Calculated properties

- TiAlN2 in I41/amd, V_Ti–Br complex, Br next to 6 N and 3 Ti and 1 Al, one Al atom moved from its own site to a site of Ti: RPBE on rescaled r2SCAN geometries (remark: not checked against measurements; the small cell strains the interstitial, raising its energy; the lone vacancy reconstructs, with one Al atom moved from its own site to a site of Ti) binding energy of interstitial bromine to the vacancy excluding ZPE (positive for attraction) 1.94 eV, zero-point-corrected vacancy binding energy E_bind of interstitial Br (ZPE from r2SCAN, positive when binding is favorable) 1.94 eV
- gas-phase oxidative addition Ru(PhEt) + HF → RuH(PhEt)F, PhEt: ethylbenzene: PBE0-D3(BJ)//ωB97X-D3(BJ) (ωB97X-V for some structures) (remark: the same calculation in ωB97M-V missed its lab check on transition metals' reaction enthalpies) reaction enthalpy ΔH_r (298 K) -160.2 kJ/mol
- InGaZnO4 in a low-density amorphous state at 4.75 g/cm³, O atom (neighbours Ga at 1.83 Å (which has 3 O), In at 2.03 Å (5 O), Zn at 2.10 Å (4 O); 3.14 Å from the defect) at an O vacancy (charge 0; the missing O was bonded to 1 In, 1 Ga and 1 Zn; nearest metals In at 1.6 Å, Ga at 1.7 Å, Zn at 1.8 Å, In at 3.7 Å and Zn at 4.0 Å), 1 eV broadening, energy scale calibrated to ZnO's measured peak: r2SCAN with a full core hole (remark: not checked against measurements; a learned potential made the glass) O K-edge XANES peak height (absolute cross section, peak 1 of 3) 0.50 Mb, absolute height of the 2nd of 3 peaks in the oxygen K-edge absorption spectrum 1.03 Mb, O K-edge XAS peak height (absolute cross section, 3rd of 3 peaks) 0.65 Mb
- amorphous In-Ga-Zn oxide (In:Ga:Zn = 2:1:2), O atom (neighbours Zn at 2.05 Å (which has 4 O), In at 2.10 Å (4 O), In at 2.15 Å (6 O), In at 2.17 Å (4 O); 2.68 Å from the defect) at an O vacancy with one H 2.2 Å away (charge -1; as H on metal; the missing O was bonded to 3 In and 1 Ga; the metals nearest to the vacant site are Ga at 1.6 Å, In at 2.2 Å, In at 2.5 Å, In at 2.5 Å and Ga at 3.4 Å): HSE06 on r2SCAN geometries (remark: such values missed their lab check; a learned potential made the glass; it may ionize in a larger cell; metals trap two of the electrons, and in HSE06 such forms are almost never as stable as charge +1) oxygen-17 quadrupolar coupling C_Q -1.75 MHz, quadrupole asymmetry parameter η 0.12
- fluorinated wurtzite ZnO(10-10) (F coverage 11.9 nm⁻²), surface O atom (bonded to 3 Zn; 2.7 Å below the adsorbate-free surface's top heavy atom) beside intact adsorbed iPrOH, coverage 0.75 per nm²: r2SCAN on r2SCAN+rVV10 geometries (remark: the surface is metastable, as it has a lower form; a bond of the surface opens) ground-state q_Bader(O) -1.24 e, net Bader charge of the core-ionized oxygen atom, core-hole charge included -0.77 e
- amorphous Al2O3 with 7.2 OH per nm², O atom (bonded to C, and to Al of the surface; accepting an H bond from O) of intact adsorbed 2,2,6,6-tetramethyl-3,5-heptanedione (enol), coverage 0.45 per nm²: r2SCAN+rVV10 (remark: one small patch, and a learned potential made the glass; the surface is metastable, as it has a lower form) interatomic distance between bonded O and C atoms 1.26 Å, O(adsorbate)-Al(surface) bond distance 1.89 Å, H···A distance as acceptor A in O–H···A 2.04 Å, Δz above the uppermost heavy atom of the adsorbate-free surface -0.1 Å
- amorphous ternary oxide containing indium and gallium in a mole ratio of 1 to 5, In atom (bonded to 6 O at 2.12 to 2.26 Å), defect-free, quenched sample 7: r2SCAN with semicore states (remark: such values missed their lab check, which had only other elements; a learned potential made the glass) QCC C_Q for In-115 -134 MHz
- amorphous ternary oxide containing indium and zinc in a mole ratio of 1 to 3, O atom (bonded to 1 In and 3 Zn at 1.95 to 2.48 Å), defect-free, quenched sample 7: LAK on r2SCAN geometries (remark: such values missed their lab check; a learned potential made the glass) oxygen-17 quadrupolar coupling C_Q 4.06 MHz